First-principles data

hexagonal Hf$_6$BSb$_2$ (P$\bar{6}$2m) / r2SCAN / V/N: 19.7 Å³ per atom
orthorhombic ScMn$_2$SiC (Cmcm) / r2SCAN / V/N: 12.8 Å³ per atom